First-principles data

r2SCAN predicts that Hg₃Se₂Te in Imm2, orthorhombic has a mean atomic volume of 31.5 Å^3/atom.